First-principles data

r2SCAN meta-GGA gives orthorhombic Ca₂Cu₃ (space group Cmce, #64) an imaginary part of the interband dielectric function at 3 eV of 6.1 and an imaginary part of the interband dielectric function at 5 eV of 3.8.
r2SCAN meta-GGA gives hexagonal PtSiTa (space group P6̄2m, #189) an imaginary part of the interband dielectric function at 0.5 eV of 46, an imaginary part of the interband dielectric function at 0.75 eV of 31, an imaginary part of the interband dielectric function at 1 eV of 23, an imaginary part of the interband dielectric function at 1.25 eV of 25, an imaginary part of the interband dielectric function at 1.5 eV of 29 and an imaginary part of the interband dielectric function at 2 eV of 15.
r2SCAN meta-GGA gives hexagonal CaIrMg (space group P6̄2m, #189) an imaginary part of the interband dielectric function at 3 eV of 13 and an imaginary part of the interband dielectric function at 5 eV of 2.7.
r2SCAN meta-GGA predicts that BaIn3 (space group Cmcm) has an imaginary part of the interband dielectric function at 3 eV of 12 and an imaginary part of the interband dielectric function at 5 eV of 3.1.